First-principles data

formula; symmetry; case; theory; electron affinity (EA) [eV]
Cd5SSeTe3; Cm; (010) surface, 4.4 Å film; PBEsol; 3.56